Calculations on the (103) surface of Li5Zr6PtCu24 (P-4m2) with GGA-PBEsol yield a surface energy of 1.68 J/m2.